4H-carborundum, Mn-on-Si substitution, 4H, Si(k) site, charge state -1, 4 unpaired electrons, free-carrier scattering neglected, defect concentration 1 × 10²⁰ cm⁻³
functional: PBEsol (partly with r2SCAN force constants) + T-matrix and Boltzmann transport
remark: the same calculation in r2SCAN missed its lab check on dopants that give free carriers; the defect's scattering is probably a little low; leaves out scattering by the defect's spin or reorientation; rough, as its electronic state depends on the k-points; rough, as an atom is too loosely held to be harmonic; sensitive to a small gap between the defect's levels
phonon thermal conductivity normal to the c-axis at 300 K: 90.0 W m-1 K-1
κ_L ∥ c at 300 K: 74.1 W m-1 K-1